DD-r2SCAN predicts that the Ru interstitial in monoclinic HfO2 in P2_1/c (M_tot = 2 μ_B at q = +2, M_tot = 1 μ_B at q = +1) (remark: the spin is unsure; such barriers missed their lab check, and real ones can be far lower) has a classical e⁻ capture barrier (CCD curve crossing, q_initial = +2) of 1.87 eV and an electron capture barrier from Marcus theory (initial charge state +2) of 1.70 eV.
RPBE on rescaled r2SCAN geometries gives a free-standing 0.51 nm thick (10-10) film of WC in P-6m2 (4 atomic layers, unlike faces with the top one C-terminated, 300 K, current along [0001]) (remark: not checked against measurements; functionals differ widely on its moments) a width-normalized ballistic conductance of 8.23 G₀/nm, a ballistic conductance normalised to cross-sectional area of 1.25 ×10¹⁵ S/m², a ballistic conductance per unit area normalised by its bulk value of 5.48, a conductivity relative to bulk at the same constant relaxation time of 3.66 and a relative contribution of the majority spin channel to the total ballistic conductance of 45 %.
PBE0-D3(BJ)//ωB97X-D3(BJ) predicts that the gas-phase dissociative ionization e⁻ + AlBr3(py) → AlBr2(py) + Br⁺ + 2 e⁻ (py: pyridine) (remark: not checked against measurements) has a thermochemical threshold E_th(0 K) of 16.21 eV.
HSE06-D3//r2SCAN+rVV10 gives HfCl4 on an amorphous SiO2 surface with an Si-CH3 density of 4.1 nm⁻² (molecular adsorption, coverage 0.69 nm⁻²) (remark: not checked against measurements; one small patch, and a learned potential made the glass; at best metastable, as a reacted form is lower in r2SCAN+rVV10) an E_ads (negative for stable adsorption) of -1.05 eV.
r²SCAN predicts that Re2C in P6_3/mmc (r2SCAN lattice parameters and atomic positions) has an a-axis ρ₀λ figure of merit in the constant-mean-free-path approximation of 16.1 ×10⁻¹⁶ Ω m², a (ρ₀λ)_c, constant mean free path of 6.74 ×10⁻¹⁶ Ω m² and a ρ_0λ from the directionally averaged conductivity in the constant-mean-free-path approximation of 11.0 ×10⁻¹⁶ Ω m².
r2SCAN+rVV10 predicts that the reaction [CHO2]* + Hf(NMe2)4 → NMe2* + [CHO2]Hf(NMe2)3* (Hf(NMe2)4 = tetrakis(dimethylamido)hafnium) at a full inhibitor layer of HCOOH (bound by HCOOH → CHO2* + ½ H2; 7.4 per nm²), less one molecule per cell, on bare W(110) surface (supercell area of 1.48 nm²) (remark: an unconfirmed saddle) has a Bader net atomic charge of the reacting W at the saddle point of 0.15 e, a Bader net atomic charge of the reacting O at the saddle point of -1.29 e, a Bader net atomic charge of the reacting Hf at the saddle point of 2.48 e and a Bader net atomic charge of the reacting N at the saddle point of -1.15 e.
r²SCAN predicts that vanadium at a substitutional site in Al in Fm-3m (remark: the same calculation in PBEsol missed its lab check) has a principal value of the isotropic elastic dipole tensor, P (positive = expansive) of -1.7 eV.
HSE06 ΔSCF on r2SCAN+rVV10 geometries gives a surface Al atom (bonded to 4 O, and to Cl of the adsorbate; 1.0 Å below the adsorbate-free surface's top heavy atom) beside reacted SiCl4 (split into Cl2Si (on O) and 2 × Cl (on Al)) on bare amorphous Al2O3 (coverage 0.90 per nm²) (remark: its lab check passed, but had no case like this; one small patch, and a learned potential made the glass; its calibration, in a metal, may not carry over; other products may be lower) a BE(Al 2p3/2) relative to E_vac of the surface prior to adsorption (single-line experimental calibration) of 80.71 eV.